DFT results

Calculations on the process MoO2(NH2)Br2(a) → MoO2(HBr)(NH)Br(a) on a β-Mo2N(001) slab terminated by Mo/N with harmonic transition-state theory on optB88-vdW//rev-vdW-DF2 (remark: the same calculation in rev-vdW-DF2 missed its lab check on barriers) yield a log10 of the backward rate constant in s⁻¹ (300 °C) of 11.8.